| Compound | Symmetry | Case | Functional | Remark | Result |
|---|---|---|---|---|---|
| Rh4Cu | I4/m | (110) surface, 8.4 Å film | rev-vdW-DF2 | - | electron work function 5.1 eV |
| cubic BaF$_2$ (110) | #225 | 6.5 Å thick film | DFT (PBEsol) | - | conduction band minimum below the vacuum level 0.7 eV |
| Nb$_2$SrBa$_3$O$_9$ | #164 | H$_\text{O}$ center (6-fold site), 1 out of 18 | HSE06 hybrid DFT | doubtful | net μ$_{spin}$ per cell 0.500 μB; maximum local spin moment 0.178 μB |
| InSc$_2$N$_3$ (010) | #59 | 9.1 Å thick film | HSE06 hybrid DFT | - | conduction band minimum below the vacuum level 2.2 eV |